Simulation summary

| Compound | Case | Method | Remark | Result |
|---|---|---|---|---|
| m-ZrO2 | S incorporated on the O sublattice, on the O site with 3 Zr neighbours at a mean 2.09 Å, net spin 0 μB at charge +6 and 1 μB at charge +5, in a metastable form at charge +5 | DFT (r2SCAN) | it has rearranged away from the named sites; one charge is never the lowest (negative U); an unsure charge correction; this method missed its lab check | (6+/5+) thermodynamic transition level above the valence band edge 3.26 eV; (6+/5+) thermodynamic transition level below the conduction band edge 0.89 eV |
| amorphous InGaZnO4 of low density (5.53 g/cm³) | O atom (bonded to 3 In and 1 Ga at 2.05 to 2.21 Å), defect-free, quenched sample 2 | LAK on r2SCAN geometries | such values missed their lab check; a learned potential made the glass | electric quadrupole coupling constant C_Q of the O-17 nucleus -1.88 MHz |
| gas-phase reaction Ge(iBu)Cl3 → GeHCl3 + Me2C=CH2 | - | transition-state theory on PBE0-D3(BJ) | not checked against measurements | log10 of the high-pressure-limit rate constant in s⁻¹ at 200 °C -19.7; log10 of the high-pressure-limit rate constant in s⁻¹ at 300 °C -14.0; log10 of the high-pressure-limit rate constant in s⁻¹ at 400 °C -9.9 |
| the gas-phase dissociation CFClI2 → CFClI + I | - | r2SCAN-D4//ωB97X-D3(BJ) | not checked against measurements | BDE(0 K) 1.65 eV |
| an isolated pair of neutral H and K atoms | lowest electronic state found, positive if the K end is positive | scalar-relativistic r2SCAN | - | dipole moment with the atoms 0.25 Å apart -0.38 D; dipole moment with the atoms 0.3 Å apart 2.26 D; dipole moment with the atoms 0.35 Å apart 2.74 D; dipole moment with the atoms 0.4 Å apart 2.95 D; dipole moment with the atoms 0.45 Å apart 3.00 D; dipole moment with the atoms 0.5 Å apart 2.93 D |
| cuprite (Cu2O) | pair made of interstitial H and Cl incorporated on the O sublattice, in its lowest form at each charge | DFT (r2SCAN) | the supercell may bias an open shell's anisotropy; not checked against measurements | P_min (q = -1, EF at VBM), lowest principal value of the elastic dipole tensor Pij (P > 0 for expansion) -7.0 eV; middle of the three eigenvalues of the elastic dipole P, charge state q = -1, Fermi level pinned at the VBM, P > 0 for expansion -4.1 eV; highest principal component of the elastic dipole tensor, P_max (charge state -1, Fermi level at the valence band maximum, positive for expansion of the host) 0.4 eV |
| carbon–zirconium neutral-atom pair in isolation | lowest electronic state found, classical scattering by the repulsive part of the potential, C striking Zr at rest, by laboratory energy | scalar-relativistic r2SCAN | not checked against measurements | nuclear contribution to the stopping cross section at 113 eV 57.1 eV Å²; nuclear contribution to the stopping cross section at 339 eV 101 eV Å²; nuclear contribution to the stopping cross section at 1132 eV 155 eV Å²; nuclear contribution to the stopping cross section at 3395 eV 202 eV Å² |
| amorphous HfO2 on amorphous In3GaZn2O8 | O vacancy (charge +2; 4.4 Å into the amorphous HfO2 from the interface; nearest its centre are O at 0.3 Å, Hf at 2.1 Å and Hf at 2.2 Å) in a stack | PBEsol on HSE06 geometries | atoms' shifts narrowly missed their lab check; one small model of the interface; includes a wider rearrangement of the stack; atoms move off their sites; the defect has rebonded away from its first site | initial-state O 1s BE shift due to the defect for the atom with the higher of 2 distinct values 2.7 Å from its center 0.40 eV; initial-state O 1s XPS shift produced by the defect at a single atomic site 3.0 Å from its center 0.27 eV; initial-state O 1s XPS shift produced by the defect at a single atomic site 3.1 Å from its center 0.28 eV; initial-state O 1s XPS shift produced by the defect at a single atomic site 3.2 Å from its center 0.26 eV; initial-state O 1s XPS shift produced by the defect at a single atomic site 3.3 Å from its center 0.28 eV; initial-state Hf 4f XPS shift produced by the defect at a single atomic site 3.3 Å from its center 0.23 eV |